DFT results

## amorphous multicomponent oxide with In, Ga and Zn cations in a mole ratio of 2:1:1, O atom (bonded to 1 In, 1 Ga and 2 Zn; 3.32 Å from the defect) at an O vacancy (charge 0; the missing O was bonded to 3 In and 1 Zn; nearest metals Zn at 1.7 Å, In at 2.1 Å, In at 2.1 Å, In at 2.6 Å and In at 3.5 Å)
LAK on r2SCAN geometries results
remark: such values missed their lab check; a learned potential made the glass; the sign means little, as η is near 1
quadrupole coupling C_Q of ¹⁷O: 2.19 MHz

## wurtzite AlN with Sc on 25% of the cation sites, with the dopants filling whole columns along c, stress-free, Al36Sc12N48 cell
GGA-PBEsol results
lattice constant a: 3.226 Å
lattice constant c: 4.994 Å

## amorphous HfO2 with 6.7 OH per nm², butylphosphonic acid adsorbed, 1.19 nm² cell, gas at 10 Pa
transition-state theory on ωB97M-V//r2SCAN+rVV10 results
remark: not checked against measurements; one patch of a glass that a learned potential made
log10 of the equilibrium fractional coverage by the intact molecule, ignoring reactions (250 °C): 0.0

## O* on clean Ru(0001), 0.99/nm² coverage
rev-vdW-DF2 results
shortest bond from adsorbate O to surface Ru: 1.99 Å

## monoclinic (P21/c) Hf0.5Zr0.5O2 with Ge on 6.25% of the cation sites, clamped to the polar phase's (001) plane at 0% biaxial strain, in its own lowest orientation, one quasi-random Hf15Zr15Ge2O64 cell
r²SCAN results
remark: not checked against measurements
energy relative to the polar Pca21 film: -23.7 meV per formula unit

## Si-terminated fluorite CoSi2(100) under a thin melt-quenched Al2O3 layer, layer loading 49 atoms per square nanometre, mean of 2 model structures, 113 Å² cell in plane
PBEsol + Boltzmann transport results
remark: the same calculation in r2SCAN missed its lab check on pure metals; a learned potential made the layer; the bare face reconstructs in this cell
diffuseness 1 - p of electron scattering (share of drift momentum lost, 0 if specular): 0.707
added resistivity times thickness per surface of a thick film: 11.69 μΩ cm nm

## dissociative ionization of gaseous Ru(CO)4(PF3) to Ru(CO)3(PF3)⁺ + CO + 2e⁻ by electron impact
B2GP-PLYP-D3(BJ)//ωB97X-D3(BJ) results
remark: not checked against measurements
thermochemical threshold energy at 0 K: 9.38 eV

## elementary step HF(ads) + O(ads) → OH(ads) + F(ads) on Ir(111)
harmonic transition-state theory on RPBE//rev-vdW-DF2 results
remark: a lower minimum than the products' lies just after the saddle
log10 of the backward rate constant in s⁻¹ (300 °C, per site at unit coverages): 12.9

## AlHI adsorbed on Al-terminated Al3Ta(110)
rev-vdW-DF2 results
shortest bond from adsorbate Al to surface Al: 2.62 Å
shortest bond from adsorbate Al to surface Ta: 2.63 Å
shortest bond from adsorbate H to surface Al: 1.81 Å
Al-H bond length within the adsorbate: 1.76 Å
Al-I bond length within the adsorbate: 2.53 Å

## amorphous multicomponent oxide with In, Ga and Zn cations in a mole ratio of 5:1:6, O atom (bonded to 1 In and 3 Zn at 1.92 to 2.17 Å), defect-free, melt-quenched sample 3
LAK on r2SCAN geometries results
remark: such values missed their lab check; a learned potential made the glass; the sign means little, as η is near 1
quadrupole coupling C_Q of ¹⁷O: 2.48 MHz

## Co(acac)2 adsorbed on α-Al2O3(0001), hydroxylated to 15.3 bridging OH per nm², molecular adsorption, coverage 0.73 nm⁻²
HSE06-D3//r2SCAN+rVV10 results
remark: not checked against measurements
adsorption energy (negative if bound): -1.98 eV

## ligand-exchange pathway from Ti(CH3)Cl3 + AlH3 to TiH(CH3)Cl2 + AlH2Cl in the gas phase
r2SCAN-D4//ωB97X-D3(BJ) results
remark: not checked against measurements
reaction enthalpy at 298 K: 35.5 kJ/mol

## aluminium (Fm-3m), Mn_Al + N_i defect complex, 108-site supercell, pair separation 4.33 Å, 1 common host neighbor, N coordinated by 4 Al
RPBE on rescaled r2SCAN geometries results
remark: not checked against measurements; takes r2SCAN's k-mesh correction, which is too large for this functional; may not be converged with the k-mesh
binding energy (positive if they attract): 0.078 eV

## gaseous Sb4, name: tetraantimony
binary-encounter-Bethe (BEB) theory on Hartree-Fock orbitals with an ωB97M-V threshold results
remark: not checked against measurements
total electron-impact ionization cross section at 50 eV: 21.3 Å²
total electron-impact ionization cross section at 70 eV: 20.0 Å²
total electron-impact ionization cross section at 100 eV: 17.6 Å²
total electron-impact ionization cross section at 200 eV: 12.1 Å²
total electron-impact ionization cross section at 500 eV: 6.40 Å²
total electron-impact ionization cross section at 1000 eV: 3.71 Å²

## elementary step *H2O + *O → 2 *OH over Mo(111)
harmonic transition-state theory on rev-vdW-DF2 results
remark: this method missed its lab check on barriers
log10 of the backward rate constant in s⁻¹ (300 °C, per site at unit coverages): 9.7

## interstitial O in amorphous In-Zn oxide (In:Zn = 5:1), at a site where it rests at charge 0 as a peroxide ion, with O bonded to In at 2.13 Å, In at 2.21 Å, and O bonded to In at 2.14 Å, In at 2.33 Å, In at 2.63 Å
DD-PBE0 results
remark: a learned potential made the glass; not checked against measurements, and a related check on crystals missed; a single hole may be bound too weakly; one site in one model
transition level below conduction band (0/-1): 0.15 eV
transition level below conduction band (-1/-2): 1.15 eV
transition level above valence band (0/-1): 2.24 eV
transition level above valence band (-1/-2): 1.24 eV

## single Ag atom on freestanding 1T-ZrS2 monolayer with one S vacancy in the top S layer
RPBE on r2SCAN+rVV10 geometries results
remark: the same calculation in r2SCAN+rVV10 missed its lab check
binding energy (at its deepest site, against the free atom, positive if bound): 1.81 eV
energy relative to the free atom (at the transition state for passing through): 1.16 eV
energy relative to an adatom on the pristine sheet (at its deepest site): -0.94 eV
energy relative to an adatom on the pristine sheet (at the transition state for passing through): 2.03 eV

## amorphous Ta2O5 surface with an OH density of 4.7 nm⁻², MoCl5 adsorbed on a full inhibitor layer of butylphosphonic acid (bound by BuPO3H2 + OH* → PC4H10O3* + H2O; 4.7 per nm²), less one molecule per cell,, surface cell area 1.27 nm²
transition-state theory on rev-vdW-DF2//r2SCAN+rVV10 results
remark: not checked against measurements; one patch of a glass that a learned potential made; the reference layer relaxed to a lower form; the slab has a lower form; with estimated vibrations
Arrhenius activation energy of molecular desorption (400 °C): 0.78 eV
log10 of the rate constant of molecular desorption in s⁻¹ (250 °C): 9.3
log10 of the rate constant of molecular desorption in s⁻¹ (400 °C): 11.1
log10 of the rate constant of molecular desorption in s⁻¹ (550 °C): 12.1

## He–Li pair (neutral atoms, isolated), for the lowest state found, signed by the polarity of the lithium end
scalar-relativistic r2SCAN results
dipole moment (0.05 Å apart): 0.00 D
dipole moment (0.07 Å apart): 0.01 D
dipole moment (0.1 Å apart): 0.03 D
dipole moment (0.125 Å apart): 0.09 D
dipole moment (0.15 Å apart): 0.22 D
dipole moment (0.2 Å apart): 1.09 D

## defect complex of an oxygen vacancy and an added chlorine atom near the a-SiO2/a-InGaZnO4 heterointerface, at a depth of 0.3 Å in amorphous SiO2 from interface 1
HISS results
remark: one site in one model; shallow levels aren't counted
stable charge across the gap of amorphous InGaZnO4: 1 e

## the gas-phase dissociative electron attachment e⁻ + Cu(OEt) → Cu + OEt⁻
PBE0-D3(BJ)//ωB97X-D3(BJ) results
remark: not checked against measurements
thermochemical threshold energy at 0 K: 0.80 eV

## (111)-oriented rock-salt MgO/BeO superlattice, C2/m structure, 3/1 cation layers per period, no external stress, a ≤ b ≤ c in pseudocubic notation
GGA-PBEsol results
remark: the same calculation in PBEsol on the r2SCAN+rVV10 structure missed its lab check; the rock-salt cell is probably only metastable
optical permittivity along a: 3.15
optical permittivity along b: 3.18
optical permittivity along c: 3.18

## moly disilicide (I4/mmm), C11b-type structure, compressive loading in the [001] direction, uniaxial stress state
GGA-PBEsol results
remark: past the first instability in r2SCAN
true compressive stress (at 30% compressive strain): 420.4 GPa

## a free-standing (010) film of 6 cation layers cut from polar orthorhombic (Pca21) Hf0.5Zr0.5O2, polar axis c, Hf and Zr in alternate planes, at -1.5% biaxial strain, bare
r2SCAN+rVV10 results
remark: not checked against measurements; the k-mesh can miss a band edge
ionisation energy (mean of both faces): 7.38 eV
electron affinity (mean of both faces): 3.08 eV
calculated band gap (counting any surface states): 4.30 eV

## CoSi film grown by thermal ALD from sequential CoCl2 and SiH3N(CH3)2 exposures, in that order, on Co/Si-terminated CoSi(100), doses: 10 Pa for 2 s then 100 Pa for 10 s, with 5 s purges
a mean-field microkinetic model on RPBE//rev-vdW-DF2 (worse than guessing on published processes) results
remark: this model missed its lab check; growth from the precursor alone may be false; some by-products' volatility is assumed; saturation is unsure, as dense layers rebuild the surface; self-limited growth, off the film's composition, with solid C favoured
net Co growth per cycle (100 °C): 1.7 atoms/nm²
net Si growth per cycle (100 °C): 3.3 atoms/nm²

## bare RuAl (110) substrate, surface Ru atom (bonded to 6 Al and 4 Ru, and to Br of the adsorbate; 0.1 Å above the adsorbate-free surface's top heavy atom) beside intact adsorbed HBr, adsorption density 1.00 nm⁻²
PBEsol ΔSCF on r2SCAN+rVV10 geometries results
remark: its lab check passed, but had no case like this; at best metastable, as a reacted form is lower
core-level Ru 3d5/2 binding-energy shift (relative to the substrate's own line): 0.08 eV

## substitutional Ti on Sc sites at the Σ5 (310)[001] STGB in L1₂ Al3Sc, solute concentration per unit boundary area: 0.95 nm⁻²
GGA-PBEsol results
remark: not checked against measurements
segregation energy from the same sort of site in bulk Al3Sc (negative if bound) (most stable site): -0.24 eV

## 5-layer stack of InSe in AbbA BccB CaaC AbbA BccB stacking, atomic planes listed from the bottom, A/B/C for anions and a/b/c for cations
rev-vdW-DF2 with spin-orbit coupling results
remark: not checked against measurements
conduction band minimum relative to the vacuum above (at Γ): -5.066 eV
share of the conduction band minimum on layer 1 from the bottom: 16 %
share of the conduction band minimum on layer 2 from the bottom: 20 %
share of the conduction band minimum on layer 3 from the bottom: 22 %
share of the conduction band minimum on layer 4 from the bottom: 22 %
share of the conduction band minimum on layer 5 from the bottom: 20 %

## SiO2 on Si(001) under 1.5% biaxial tension, O atom (bonded to 1 H at 0.96 Å and 1 Si at 1.61 Å with an angle of 121°; 5.3 Å into the amorphous SiO2 from the interface) in a stack
PBEsol ΔSCF on HSE06 geometries results
remark: atoms' shifts narrowly missed their lab check; one small model of the interface
core-level O 1s binding-energy shift (relative to the mean line inside the amorphous SiO2): -0.34 eV
initial-state part of the O 1s shift (relative to the mean line inside the amorphous SiO2): -0.66 eV
final-state (screening) part of the O 1s shift (relative to the mean line inside the amorphous SiO2): 0.32 eV

## MgO (Fm-3m), Ni on Mg's site, charge +2, no free-carrier scattering, 1e20 defects/cm³
HSE06 (partly with r2SCAN force constants) + T-matrix and Boltzmann transport results
remark: the same calculation in r2SCAN missed its lab check on dopants that give free carriers; the defect's scattering is probably a little low
reduction of the lattice thermal conductivity at 300 K: 18 %
added thermal resistivity at 300 K: 3.9 m K/kW

## antipolar orthorhombic (Pbca) Hf0.5Zr0.5O2 with Co on 9.38% of the cation sites and compensating vacancies on 4.69% of the O sites, stress-free, one quasi-random Zr15Hf14Co3O61 cell
r2SCAN+rVV10 results
remark: not checked against measurements
shortest edge of the pseudocubic cell: 5.026 Å
middle edge of the pseudocubic cell: 5.101 Å
longest edge of the pseudocubic cell: 5.186 Å

## OH-terminated α-cristobalite SiO2(101), 4.9 single SiOH/nm², reaction O-H* + SiH2(NEt2)2 → O-SiH2(NEt2)* + HNEt2 (first ligand exchange), 1.63 nm² supercell
ωB97M-V//r2SCAN+rVV10 results
remark: r2SCAN+rVV10 missed its lab check on barriers
activation barrier (from the adsorbed state): 0.23 eV
transition-state energy (relative to the separated reactants): -0.81 eV
reverse barrier (from the adsorbed products): 0.66 eV
overall barrier (largest rise from any state to a later one, desorption included): 0.45 eV